According to DFT (r2SCAN), a Sn_Al center (site 1 of 3) in Al4In3MgSr2 (space group P-4m2) (site fraction 1/16) has a substitution energy of 0.2 eV.

At the DFT-PBEsol level, a Si_Al center (site 1 of 2) in Al2NiRh (space group P4/mmm) (site fraction 1/12) shows a substitution energy of 0.5 eV.

According to hybrid DFT (HSE06), Cd substituting for Pd (8-fold site) in Mg3Pd4Al2 (space group P-3m1) (1 in 16) (remark: doubtful) has a substitution energy of 2.1 eV.

At the mBEEF level, a Co_Cu center in CuNiHfMg (space group F-43m) (site fraction 1/8) (remark: doubtful: it includes the strain energy of another functional's geometry) shows a substitution energy of -0.2 eV.

At the DFT (LDA) level, Sb substituting for Te (site 3 of 4) in TiMo3Te8 (space group Pmm2) (1 in 16) (remark: doubtful: it includes the strain energy of another functional's geometry) shows a substitution energy of 1.1 eV.

At the MACE-MPA-0 (machine-learned potential) level, a Ru_Fe center (14-fold site) in Fe3ZrGe2 (space group P63/mmc) (site fraction 1/18) shows a substitution energy of 0.5 eV.

At the PET-OMat-S (machine-learned potential) level, Sn substituting for Al (next to 1 As and 3 P) in In2Al3P2As3 (space group Cm) (1 in 15) shows a substitution energy of 1.2 eV.

At the r2SCAN+D3(BJ)-ATM level, a La_Y center (next to 3 S and 3 Se) in Y8CSe3S4 (space group R-3m) (site fraction 1/16) shows a substitution energy of 0.0 eV.

At the PET-OMat-S (machine-learned potential) level, a Li_In center in wurtzite indium(III) phosphide (site fraction 1/18) shows a substitution energy of 1.1 eV.

At the hybrid DFT (HSE06) level, Rb substituting for K (12-fold site) in K3Zn2F7 (space group I4/mmm) (1 in 6) (remark: doubtful: it includes the strain energy of another functional's geometry) shows a substitution energy of 0.1 eV.

According to DFT (r2SCAN), a Ta_Zr center in Au6ZrMg (space group C2/m) (site fraction 1/4) has a substitution energy of 2.0 eV.

According to DFT-PBEsol, an Ag_Cu center in Ga2CuSc (space group Cmcm) (site fraction 1/8) has a substitution energy of 0.4 eV.

According to WC, a Pt_Si center in β-molybdenum disilicide (space group P6222) (site fraction 1/18) (remark: doubtful: it includes the strain energy of another functional's geometry) has a substitution energy of 0.9 eV.

At the SOGGA level, Ag substituting for Mn (next to 1 Fe, 1 Mn, 8 Ni and 2 Pt) in Mn2Fe3Pt3Ni8 (space group Pm) (1 in 4) (remark: doubtful: it includes the strain energy of another functional's geometry) shows a substitution energy of 0.8 eV.

According to AM05, Ru substituting for Si in SiC2N4 (space group Pn-3m) (1 in 8) (remark: doubtful: it includes the strain energy of another functional's geometry) has a substitution energy of 6.5 eV.

According to DFT (r2SCAN), Pb substituting for Al in CoAl2 (space group P4/mmm) (1 in 16) has a substitution energy of 2.2 eV.

At the r2SCAN-L level, a Ca_K center in orthorhombic potassium niobium oxide (site fraction 1/6) (remark: doubtful: it includes the strain energy of another functional's geometry) shows a substitution energy of -1.8 eV.

According to DFT (r2SCAN), Cd substituting for Mg (next to 12 Co, 3 Mg and 1 Nb) in Mg3NbCo8 (space group P3m1) (1 in 9) has a substitution energy of 0.4 eV.

According to DFT-PBEsol, a N_C center (next to 4 Si) in WHfSi2C4 (space group P3m1) (site fraction 1/16) has a substitution energy of -1.5 eV.

According to hybrid DFT (HSE06), a Cu_Pt center (next to 4 Mn and 8 Pt) in Pt6MnY (space group P4/mmm) (site fraction 1/24) has a substitution energy of 0.3 eV.

At the DFT (LDA) level, a Ru_Si center in HgCu2SiS4 (space group Pmn21) (site fraction 1/4) (remark: doubtful: it includes the strain energy of another functional's geometry) shows a substitution energy of 2.2 eV.

At the DFT (LDA) level, a Ge_As center (site 1 of 5) in In7As5Sb2 (space group Cm) (site fraction 1/15) (remark: doubtful: it includes the strain energy of another functional's geometry) shows a substitution energy of 1.0 eV.

According to DFT (LDA), a Ga_Sn center (site 1 of 2) in Sn3Ag12Au (space group Amm2) (site fraction 1/6) (remark: doubtful: it includes the strain energy of another functional's geometry) has a substitution energy of 0.1 eV.

At the DFT-PBEsol level, a Mo_Hf center (site 2 of 3) in Ti3Hf3C2N4 (space group P3m1) (site fraction 1/12) shows a substitution energy of 2.7 eV.

According to r2SCAN+SOC, a Rh_Pd center in MoSi2-type PdTi2 (space group I4/mmm) (site fraction 1/9) (remark: doubtful: it includes the strain energy of another functional's geometry) has a substitution energy of -0.5 eV.

According to OFR2, Zn substituting for Sn in A15 Nb3Sn (space group Pm-3n) (1 in 8) (remark: doubtful: it includes the strain energy of another functional's geometry) has a substitution energy of 1.1 eV.

At the rev-vdW-DF2 level, a W_Ta center (site 2 of 2) in Mo8Ta3 (space group C2/m) (site fraction 1/9) (remark: doubtful: it includes the strain energy of another functional's geometry) shows a substitution energy of 0.5 eV.

At the MACE-MPA-0 (machine-learned potential) level, a Sc_Zr center (3-fold site) in Zr3C2Sn MAX phase (site fraction 1/18) shows a substitution energy of 0.2 eV.

According to DFT (LDA), a Pt_Ni center in CuAl2-type NiTa2 (site fraction 1/8) (remark: doubtful: it includes the strain energy of another functional's geometry) has a substitution energy of -0.5 eV.

According to DFT-PBEsol, an Ag_Ir center in Ir3MnLa2 (space group R-3m) (site fraction 1/12) has a substitution energy of 1.1 eV.

According to SCAN+rVV10, I substituting for Se in WMoS3Se (space group P-3m1) (1 in 6) (remark: doubtful: it includes the strain energy of another functional's geometry) has a substitution energy of 1.8 eV.

According to hybrid DFT (HSE06), V substituting for Ti in Ti3AlC (space group Pm-3m) (1 in 24) has a substitution energy of 0.8 eV.